Simulation summary

## dinickel silicide (Pnma), Zr in solid solution, rich limits set by the pure elements or spontaneous vacancies, ignoring other compounds
RPBE on r2SCAN geometries results
remark: the same calculation in r2SCAN missed its lab check; this route is in doubt
Ni-rich equilibrium activation enthalpy of diffusion via V_Ni, with its most stable site as the zero of energy: 3.55 eV
activation energy for Ni-vacancy-mediated diffusion at equilibrium under Si-rich conditions, referenced to the most stable site: 1.62 eV